Crystal, Space group, System, Functional, Result
SbNH3Cl5, P1, -, r²SCAN+D4, density ρ 2.41 g/cm³; energy above the lowest-energy combination of other phases 182 meV per atom
La2SbO2, I4/mmm, -, DFT-r2SCAN, volume per atom 23.1 Å³ per atom
NbNiGe, Pnma, -, DFT-r2SCAN, magnetic moment 0.00 μ_B/atom
scacchite (MnCl2), R-3m, "u: 5.8, double counting: following, kelvin: 600", PBEsol+DMFT at 600 K with U = 5.8 eV, "spectral weight on magnetic ions normalised to the total at the poorer edge of the DMFT energy gap, assigned 0 if there is no gap or a broad band sets it 52 %"
EuLiF3, R-3c, -, r²SCAN+rVV10, magnetic moment 1.40 μ_B/atom
Li2CuO2, Immm, -, DFT-r2SCAN, current spin polarization P (maximized over direction) 0.0 %; largest altermagnetic band splitting 0.00 eV; mean altermagnetic spin-splitting energy ⟨ΔE⟩ 0.000 eV
YNb4N5, R-3m, -, DFT-r2SCAN, modulus of rigidity 190 GPa; Young's modulus 470 GPa
Zn2NI, Pnma, -, DFT-PBE, density ρ 5.53 g/cm³; energy above the lowest-energy combination of other phases 11 meV per atom; E_coh 2.42 eV atom⁻¹